Calculated properties

According to HSE06 on r2SCAN geometries, an O atom (bonded to 2 Ga and 2 Zn; 3.01 Å from the defect) at an O vacancy (charge 0; the missing O was bonded to 2 Ga and 1 Zn; nearest metals Ga at 1.5 Å, Ga at 1.6 Å, Zn at 1.6 Å, Zn at 3.7 Å and Ga at 3.8 Å) in amorphous Ga-Zn oxide (Ga:Zn = 2:1) (remark: such values missed their lab check; a learned potential made the glass) has a ¹⁷O C_Q of 5.02 MHz.

According to HSE06 on r2SCAN geometries, an O atom (bonded to 1 In and 2 Ga; 3.43 Å from the defect) at an O vacancy holding two H (charge +2; as one H on metal and a hydroxyl; the missing O was bonded to 2 In and 2 Ga; nearest metals Ga at 1.8 Å, Ga at 1.9 Å, In at 2.7 Å, In at 3.2 Å and Ga at 3.5 Å) in In-Ga-O in the amorphous phase (In:Ga at. ratio 2:1) (remark: such values missed their lab check; a learned potential made the glass; includes a lasting rearrangement of the glass) has a ¹⁷O C_Q of 5.54 MHz.

According to LAK on r2SCAN geometries, an O atom (bonded to 3 Ga; 2.97 Å from the defect) at an O vacancy holding one H (charge +1; as H on metal; the missing O was bonded to 3 Ga; nearest metals Ga at 1.9 Å, Ga at 2.0 Å, Ga at 2.3 Å, Ga at 3.4 Å and Ga at 3.4 Å) in Ga-Zn-O in the amorphous phase (Ga:Zn at. ratio 5:1) (remark: such values missed their lab check; a learned potential made the glass) has a ¹⁷O C_Q of 3.40 MHz.

At the r2SCAN level, an O atom (bonded to 3 In and 1 Zn; 3.78 Å from the defect) at an O vacancy holding one H (charge -1; as H on metal; the missing O was bonded to 1 Ga and 3 Zn; nearest metals Zn at 1.5 Å, Ga at 1.7 Å, Zn at 2.0 Å, Zn at 2.3 Å and Ga at 3.5 Å) in amorphous In-Ga-Zn-O (In:Ga:Zn = 1:3:6) (remark: such values missed their lab check; a learned potential made the glass; metals trap two of the electrons, and in HSE06 such forms are almost never as stable as charge +1) shows a ¹⁷O C_Q of 4.13 MHz and an asymmetry parameter of the nuclear quadrupole interaction of 0.46.